orthorhombic PbSnS2 (#38) by HSE06 (remark: doubtful: the k-points may have missed a band edge, or a crossing of bands) -> calculated smallest direct gap 1.735 eV
tetragonal Ta5AgIn4 (#123), at a pressure of 16 GPa by PBEsol -> refractive index at 193 nm 2.013
rhombohedral Cd3MnTe4 (#160) by HSE06 -> formation energy -0.62 eV per atom
orthorhombic Hf2Sc4CuAu (#47), +3% [010]/[001] shear strain by r2SCAN -> density of states within about 0.2 eV of the Fermi level 0.985 states/eV per atom, energy relative to the unstrained cell 2.917 meV/atom, shear stress 1.604 GPa
monoclinic C2H8N6NiS2 (#14), at a pressure of 2 GPa by rVV10 (remark: doubtful) -> electron effective mass 2.54 electron masses
3R-silver indium oxide, biaxially strained by -2% in the (11-20) plane by HSE06 -> electron effective mass 0.35 electron masses
orthorhombic ordered Mg0.25Cd0.25Zn0.25Hg0.25S (#25), with the lattice vectors of MgCdZnHgSe4 by PET-OMAD-S (machine-learned potential) -> shear modulus (Hill average) 20.68 GPa, Young's modulus (Hill average) 51.02 GPa, Poisson's ratio (Hill average) 0.234, longitudinal speed of sound in a polycrystal 3.767 km/s, transverse speed of sound in a polycrystal 2.220 km/s, elastic Debye temperature 246.4 K
chalcopyrite copper aluminum selenide, +3% (100) biaxial strain, out-of-plane dimension fixed by LDA -> electron effective mass 0.10 electron masses
trigonal ordered Sn1.25Si0.75Pb (#156), at a pressure of 0.5 GPa by r2SCAN -> volume 32.7 Å³ per atom
hexagonal Fe5Si (#189) by PBEsol+SOC -> magnetic moment 0.73 μB per atom
cubic Ca2AlNbO6 (#225) by LDA -> bulk modulus 201 GPa
monoclinic Pd6Au5Ag (#10) by EAM (force field) (remark: without LO-TO splitting) -> highest zone-center phonon 180 cm⁻¹
RuNiAg2Al6 (Amm2) by PET-OMat-S (machine-learned potential) -> formation energy -0.23 eV per atom
monoclinic caesium tetraiodocadmate (#11) by PBEsol -> formation energy -1.33 eV per atom
tetragonal LaFe4Al8 (#139) by AM05 -> density of states within about 0.4 eV of the Fermi level 0.631 states/eV per atom, spin polarisation near the Fermi level -34.63 %, largest spin moment on one atom 1.546 μB
cubic LiZrRhGe (#216) by TASK (remark: doubtful) -> electron effective mass 4.01 electron masses
MgZnMo2O8 (P2) by PBEsol -> shear modulus (Hill average) 43.25 GPa, Young's modulus (Hill average) 118.0 GPa, Poisson's ratio (Hill average) 0.364, longitudinal speed of sound in a polycrystal 6.225 km/s, transverse speed of sound in a polycrystal 2.877 km/s
orthorhombic LuTeF (#63) by PET-MAD-S 1.6+D3(BJ) (machine-learned potential) -> shear modulus (Hill average) 47.35 GPa, Young's modulus (Hill average) 111.9 GPa, Poisson's ratio (Hill average) 0.181
tetragonal VFeNi2 (#123), biaxially strained by +1% in the (001) plane by PET-OMat-S (machine-learned potential) -> energy relative to the unstrained cell 1.860 meV/atom, mean in-plane stress, positive in tension 2.614 GPa
monoclinic PtPd2Zn6 (#12) by MACE-MPA-0 (machine-learned potential) -> bulk modulus 111 GPa
Ti2Ru4Ni2Al3Si (I4mm), -3% biaxial strain in the (001) plane by vdW-DF3-opt1 -> calculated band gap 0.00 eV
hexagonal RhCo7 (#187), biaxially strained by -2.4% in the (11-20) plane by PBEsol+DMFT -> largest lasting moment of a d shell in the paramagnet 0.905 μB, largest instantaneous moment of a d shell 1.657 μB, mass enhancement of the quasiparticles 2.275
tetragonal Mg2Ir4InGe3 (#115) by PET-OMat-S (machine-learned potential) -> formation energy -0.27 eV per atom
tetragonal MnRh2In (#123) by WC -> calculated band gap 0.00 eV